Simulation summary

Calculations on the band of the O-H stretch of hydrogen-bonded OH bonded to Ge (the higher in wavenumber of 2 such; one mode per cell) at the reacting site after the step Ge-O-H* + Hf(NMe2)4 → Ge-O-Hf(NMe2)3* + HNMe2 (earlier: GeCl4 binds at O-H and loses Cl as HCl, then H2O replaces the grafted group's Cl with OH, releasing HCl (three times)) on Q³ α-cristobalite SiO2(101) surface (4.9 SiOH nm⁻²) (1.6 nm² cell) with r2SCAN+rVV10 (remark: the product may have lower forms) yield a mean length of the stretching bonds of 0.983 Å, a Cartesian force constant between the bond's two atoms (along the bond) of 40.1 eV/Å² and a hydrogen-bond length from H to O of 1.76 Å. Calculations on an O atom (bonded to 2 Ga and 1 Zn; 2.67 Å from the defect) at an O vacancy with one H 2.2 Å away (charge -1; as H on metal; the missing O was bonded to 2 Ga and 1 Zn; the metals nearest to the vacant site are Ga at 1.4 Å, Ga at 1.6 Å, Zn at 2.4 Å, Ga at 2.7 Å and Zn at 3.1 Å) in gallium zinc oxide (amorphous, 5 Ga per 1 Zn) with LAK on r2SCAN geometries (remark: such values missed their lab check; a learned potential made the glass; metals trap two of the electrons) yield a quadrupole coupling C_Q of ¹⁷O of 5.40 MHz. With r2SCAN+rVV10, we obtain for diamond(111), with one H on each top C atom, after adsorbing 2.3 O per nm² (0.88 nm² cell) (remark: this method missed its lab check on level shifts) a shift of the vacuum level from the unmodified surface (against the potential deep in the slab) of 0.27 eV. With r2SCAN, we obtain for V_W-V_Si divacancy in WSi2 in I4/mmm (remark: not checked against measurements; a lower path may exist; uses lower magnetic states in which it wasn't relaxed) a migration volume (along c) of 1.7 Å³ and a magnitude of the saddle's imaginary frequency (along c) of 4.4 THz. With optB88-vdW//rev-vdW-DF2, we obtain for the reaction CH3OH* → CH3O* + H* on Ru(10-15) precovered with 1.8 PhEt per nm² (1.69 nm² cell, PhEt: ethylbenzene) (remark: the same calculation in rev-vdW-DF2 missed its lab check on clean surfaces' barriers; any barrier to entering the layer is left out) an energy of the transition state relative to the gas-phase reactant of -0.32 eV. Calculations on the Ag_{i} defect in α-Al2O3 (net spin 1 μB at charge 0 and 0 μB at charge -1, in a metastable form at charge 0) with HSE06 (remark: one charge is never the lowest (negative U)) yield a mass-weighted displacement ΔQ between the charge states (0/-1) of 4.40 amu^½ Å and a largest displacement of an atom between the charge states (0/-1) of 0.61 Å. Calculations on gaseous SbH2Br (name: bromodihydridoantimony) with G0W0@ωB97X-D3(BJ)//ωB97X-D3(BJ) (remark: not checked against measurements) yield a binding energy of occupied level 2 (counted from the highest, with levels of like energy grouped) of 10.6 eV, a binding energy of occupied level 3 (counted from the highest, with levels of like energy grouped) of 11.3 eV, a binding energy of occupied level 4 (counted from the highest, with levels of like energy grouped) of 12.5 eV, a binding energy of occupied level 5 (counted from the highest, with levels of like energy grouped) of 12.9 eV, a binding energy of occupied level 6 (counted from the highest, with levels of like energy grouped) of 18.6 eV and a binding energy of occupied level 7 (counted from the highest, with levels of like energy grouped) of 24.0 eV. With r2SCAN+rVV10, we obtain for the band of the antisymmetric Ir-O stretch of O bonded to C and Ir (mixed with the C-C stretch of CH3 bonded to C; one mode per cell) at the reacting site after the step Si-H* + Ir(acac)3 → Si-Ir(acac)2* + Hacac on (2×1)-reconstructed Si(100) surface with each dimer atom capped by a single H (1.2 nm² cell) (remark: not checked against measurements; the product may have lower forms) an infrared intensity (per cell, field normal to the surface) of 0.2 km/mol. With harmonic transition-state theory on optB88-vdW//rev-vdW-DF2, we obtain for the reaction acac* + H2O* → Hacac* + OH* on Ir(100) (Hacac: acetylacetone (enol), acac: acetylacetonate) (remark: the same calculation in rev-vdW-DF2 missed its lab check on barriers) a log10 of the forward rate constant in s⁻¹ (200 °C, per site at unit coverages) of 5.9, a log10 of the forward rate constant in s⁻¹ (300 °C, per site at unit coverages) of 6.8, a log10 of the forward rate constant in s⁻¹ (400 °C, per site at unit coverages) of 7.4 and a log10 of the backward rate constant in s⁻¹ (300 °C, per site at unit coverages) of 6.2. With HSE06-D3(BJ)//r2SCAN+rVV10, we obtain for the reaction H* + H* → H2(g) (recombinative desorption) at two bonded surface atoms (Ga-H and P-H) on otherwise clean GaAs(110) surface (1.35 nm² cell) (remark: r2SCAN+rVV10 missed its lab check on barriers; a higher saddle may lie on the way) an activation barrier of 1.77 eV and a reverse barrier (from the adsorbed products) of 1.33 eV. Calculations on Si on In's site next to interstitial H in zinc-blende InP in F-43m (charge +1, spin 1/2, about C3v symmetry, nucleus: H with 1 P at 1.58 Å and 1 Si at 1.75 Å, part of the defect, 1.58 Å from the atom with the most spin) with HSE06 (remark: this charge is never the stable one) yield a principal ¹H hyperfine value (smallest in size) of -31.4 MHz, a principal ¹H hyperfine value (middle in size) of -112 MHz and a principal ¹H hyperfine value (largest in size) of -112 MHz. Calculations on gaseous LaCp2Br⁻ (doublet, anion of: bromobis(cyclopentadienyl)lanthanum) with ωB97X-D3(BJ) yield a zero-point energy of 4.556 eV. With LC-ωPBE-D3(BJ)/SMD//B3LYP-D4, we obtain for aqueous-phase scission of the silicon–oxygen bond in Si(OH)2F-OSi(OH)3 (a molecular model for SiO2) by the F⁻ ion (6 further explicit waters, etchant at 1 mol/L, associative path) (remark: this method missed its lab check; the change with temperature is unreliable) a log10 of the Eyring rate per bond in s⁻¹ (80 °C, 1 mol/L of etchant) of 3.5. Calculations on a surface N atom (bonded to 2 H and Ga, and to Ga of the adsorbate; donating 2 H bonds to N; level with the adsorbate-free surface's top heavy atom) beside the adsorbed product of the step N-GaMe2* + NH3 → N-GaMe(NH2)* + CH4 (earlier: GaMe3 binds at N-H and loses Me as CH4) on GaN(10-10) with coadsorbed NH2 and H, one on each first-layer Ga and N atom, respectively (coverage 1.01 per nm²) with r2SCAN ΔSCF on r2SCAN+rVV10 geometries (remark: its lab check passed, but had no case like this; the product may have lower forms) yield a core-level N 1s binding energy (from the vacuum level of the adsorbate-free surface, calibrated to one measured line) of 402.60 eV, a core-level N 1s binding-energy shift (relative to the substrate's own line) of 1.53 eV, an initial-state part of the N 1s shift (relative to the substrate's own line) of 0.32 eV and a final-state (screening) part of the N 1s shift (relative to the substrate's own line) of 1.21 eV. Calculations on the reaction N2H4 → NHNH2* + H* (dissociative adsorption) on uncovered monoclinic WO3(001) (1.08 nm² cell) with HSE06-D3(BJ)//r2SCAN+rVV10 (remark: not checked against measurements; charge probably enters the slab's conduction band, so it's sensitive to the k-mesh and method; its electronic state is in doubt) yield a reaction energy (from the separated reactants to the product) of -0.35 eV. With HSE06 on r2SCAN geometries, we obtain for a metal with a share of the trapped electrons at an O vacancy holding one H (charge -1; with two electrons trapped on metals) in a-InGaZnO (In:Ga:Zn = 4:2:3) (remark: such values missed their lab check, which had only other elements; a learned potential made the glass; most sites may ionize in a larger cell; some sites include a lasting rearrangement of the glass; most sites are probably less stable than at charge +1) a size of the quadrupole coupling C_Q of ¹¹⁵In (mean over the 10 sites where it's bonded to 4 O) of 249 MHz and a size of the quadrupole coupling C_Q of ¹¹⁵In (mean over the 5 sites where it's bonded to 5 O) of 221 MHz.